Calculated properties

Compound  Symmetry  Method  Remark  E_form [eV/atom]  lab value
ordered Ga0.8Al0.2P0.8Sb0.2  No. 8  DFT (PBEsol)  -  -0.34  -
ZnWO4  C2/c  vdW-DF-cx  doubtful: it includes the strain energy of another functional's geometry  -1.99  ZnWO4 (monoclinic, P2/c): formation enthalpy = -1230.9 kJ/mol (298 K)
intermetallic InSn  No. 12  DFT (PBEsol)  -  0.00  -
Rb4HCl3  No. 123  DFT (PBEsol)  -  -1.53  -
Li2ClF  No. 123  DFT (PBE)  -  -2.24  -
CrFe2  Fmmm  PET-OMat-S (machine-learned potential)  not the ground state  0.05  -
ordered Ge0.75Sn0.125Si0.125  No. 6  DFT (r2SCAN)  -  0.06  -
HfTiSi2  Pmn21  DFT (PBEsol)  -  -0.87  -
Ti2CrMo3N6 (titanium chromium molybdenum nitride)  No. 162  DFT (PBE)  -  -0.84  -
beta-tin nitride  No. 176  PET-MAD-S 1.6 (machine-learned potential)  -  0.20  -
ordered BeCdSe1.5Te0.5  No. 25  SevenNet-l3i5 (machine-learned potential)  -  -0.59  -
ordered TaMoS3.5Te0.5  No. 8  DFT (LDA)  doubtful: it includes the strain energy of another functional's geometry  -1.05  -